{"compound": "α-germanium selenide", "space_group": "Pnma", "system": "point defect Sn(Se)", "method": "DD-RSH-CAM", "nearest-neighbour Sn–Ge distance, charge state +4 [Å]": 2.68, "tin displacement from the lattice site in the +4 charge state [Å]": 1.89, "nearest-neighbour Sn–Ge distance, charge state +2 [Å]": 2.69, "tin displacement from the lattice site in the +2 charge state [Å]": 0.90}
{"compound": "Ge4SeS3", "space_group": "P-1", "system": "Sn on S's site, an ordered alloy, on the 2i site with 3 Ge neighbours at a mean 2.43 Å", "method": "DD-RSH-CAM", "remark": "this charge state isn't settled", "nearest-neighbour Sn–Ge distance, charge state +3 [Å]": 2.73, "tin displacement from the lattice site in the +3 charge state [Å]": 1.76, "nearest-neighbour Sn–Ge distance, charge state 0 [Å]": 2.68, "tin displacement from the lattice site in the 0 charge state [Å]": 0.06, "nearest-neighbour Sn–Ge distance, charge state -1 [Å]": 2.68, "tin displacement from the lattice site in the -1 charge state [Å]": 0.20}